BiCl6CoTl [P312] was studied in r2SCAN+rVV10, where its maximum local spin moment equals 2.660 μ_B.

PtPdAgB [R3m] was studied in PET-OMAD-S (machine-learned potential), where its Hill shear modulus equals 13.35 GPa, its polycrystalline Young's modulus (Hill) equals 38.72 GPa, its single-crystal elastic constant C11 equals 131.7 GPa, its single-crystal elastic constant C12 equals 121.8 GPa, its single-crystal elastic constant C13 equals 152.7 GPa and its single-crystal elastic constant C33 equals 217.3 GPa.

A neutral Ar interstitial in Ba6HfO8 [Fm-3m] (30-atom cell, from the pure elements) was studied in MS1 (remark: doubtful: it includes the strain energy of another functional's geometry), where its formation energy E_f equals 0.38 eV.

Within HSE06, a neutral F interstitial in LiRuF6 [P312] (24-atom cell) is found to have a theoretical largest gap near EF of 2.599 eV, a theoretical HOMO-LUMO gap of 2.599 eV, a net spin magnetic moment per cell of 8 μ_B and a maximum local spin moment of 2.274 μ_B.

Within r2SCAN, a Va_Na^{0} center in ordered Rb0.5Na0.5MgBi [P4mm] (24-atom simulation cell) (remark: doubtful) is found to have a net spin magnetic moment per cell of 0.333 μ_B and a maximum local spin moment of 0.033 μ_B.

Within r2SCAN, the (100) surface of KSr2RuO5 [Immm] (7.7 Å film) (remark: not the ground state) is found to have a γ_surf of 0.80 J m⁻².

A Sn_In center in ordered In0.25Ga0.5Al0.25Sb [C2] (1 out of 6) was studied in r2SCAN, where its lattice constant a equals 8.866 Å, its lattice constant b equals 12.55 Å, its unit cell dimension c equals 4.422 Å, its average of the 4 shortest interatomic distances from the doping site equals 2.820 Å and its relative change in mean atomic volume equals 0.770 %.

Within r2SCAN, a Mn_Mo center (site 1 of 2) in delta-MoN [P63mc] (1 out of 16) is found to have a DOS within ~0.4 eV of EF of 0.381 states/eV per atom.

β-CNb2 was studied in PBEsol, where its DOS within ~0.4 eV of EF equals 0.486 states/eV per atom.

A neutral La vacancy (12-fold site) in La3PdIn11 [P4/mmm] (30-atom cell, from the pure elements) was studied in PBEsol, where its formation energy E_f equals 2.87 eV.

Within r2SCAN+rVV10, a Fe_Ir center in Ca2IrLaSr [P2/m] (1 out of 6) (remark: doubtful: it includes the strain energy of another functional's geometry) is found to have a substitutional energy of 2.46 eV.

Within HLE17, a nanosheet of OSbSe [C2] (1L nanosheet) is found to have an electron affinity χ of 4.57 eV.

Within r2SCAN, a neutral K vacancy (site 1 of 2) in K2CdPbO4 [P2/m] (32-atom cell) is found to have an average nearest-neighbor outward relaxation at the defect site of 0.075 Å and a maximum host-atom displacement of 0.161 Å.

Within LDA, the (110) ordered NbW0.5Mo0.5 surface [F-43m] (t_film = 9.0 Å) (remark: doubtful: it includes the strain energy of another functional's geometry) is found to have a γ_surf of 2.94 J m⁻².

the (0001) AgAu2Zn4 surface [R-3m] (t_film = 20.7 Å) was studied in r2SCAN, where its γ_surf equals 0.91 J m⁻².

Within rMGGAC, CrNi4 [I4/m] is found to have a DOS within ~0.2 eV of EF of 1.160 states/eV per atom.

Within PBEsol, a Pb_Au center in AuBiCa [Cmc21] (1 out of 8) is found to have a substitutional energy of 1.92 eV.

NbZn2Al [P4/mmm] was studied in vdW-DF-cx, where its DOS within ~0.4 eV of EF equals 0.247 states/eV per atom.

Within HSE06+D3, a nanosheet of Br2HLa [P63/mmc] (3L) is found to have an ionization potential (IP) of 7.80 eV.

As2Ba2Mg [Cmc21] was studied in HSE06, where its theoretical smallest valence-to-conduction band gap at the same k-point equals 1.524 eV.

the (100) Al2BaTe4 surface [P4/nbm] (t_film = 12.7 Å) was studied in r2SCAN, where its γ_surf equals 0.21 J m⁻².

Within PBEsol+D3, a C_O center in alpha-cristobalite O2Si [P41212] (dopant: C, 12.5%) is found to have a net spin magnetic moment per cell of 2 μ_B and a maximum local spin moment of 0.542 μ_B.

Within HISS, Se substituting for S (3-fold site) in Bi5S8 [F-43m] (1 in 16) (remark: doubtful: the cell's symmetry or starting geometry may have kept it from a lower structure) is found to have a DOS within ~0.4 eV of EF of 0.213 states/eV per atom.

the (110) ordered Ta0.5Nb0.5Ge2 surface [C2/m] (t_film = 9.4 Å) was studied in TM (remark: doubtful: it includes the strain energy of another functional's geometry), where its γ_surf equals 2.06 J m⁻².

Within optB86b-vdW, a Ga_Zn center in Cs2Po2Zn [C2/c] (1 out of 6) is found to have a net spin magnetic moment per cell of 0.928 μ_B and a maximum local spin moment of 0.155 μ_B.

Within LDA, PdNi2Al3 [P4/mmm] is found to have a DOS within ~0.2 eV of EF of 0.389 states/eV per atom.

A Va_Cu^{0} center in Ba2Cu2S5U [C2/m] (30-atom simulation cell) was studied in HSE06 (remark: doubtful), where its theoretical largest gap near EF equals 0.510 eV.

Within rVV10, ordered TlOCl0.5Br0.5 [Pmm2] is found to have a V/N of 22.7 A^3/atom.

A Va_I^{0} center (next to 3 K and 3 Rb) in I3K2Rb [P-3m1] (24-atom simulation cell) was studied in HSE06, where its theoretical largest gap near EF equals 3.625 eV, its theoretical HOMO-LUMO gap equals 0.317 eV, its net spin magnetic moment per cell equals 1 μ_B and its maximum local spin moment equals 0.009 μ_B.

Within HSE06, ordered AgCd2In0.5Ga0.5Se4 [Amm2] is found to have a ρ of 5.524 g/cm³, a mean distance to the closest neighbouring atom of 2.565 Å, a lattice constant a of 8.667 Å, a lattice constant b of 8.662 Å, a unit cell dimension c of 11.87 Å and an average bond length from Ga to its 4 closest atoms of 2.437 Å.

A H_i^{0} center in Ir3Y [C2/m] (supercell size: 36 atoms, chemical potential limit: Y-rich) was studied in PET-OMat-S (machine-learned potential), where its formation energy E_f equals 0.36 eV.

An Au_Cu center (next to 3 Co and 9 Cu) in CoCu [R-3m] (dopant: Au, 6.25%) was studied in r2SCAN, where its lattice constant a equals 2.512 Å, its unit cell dimension c equals 49.72 Å, its average of the 12 shortest interatomic distances from the doping site equals 2.573 Å and its relative change in mean atomic volume equals 1.885 %.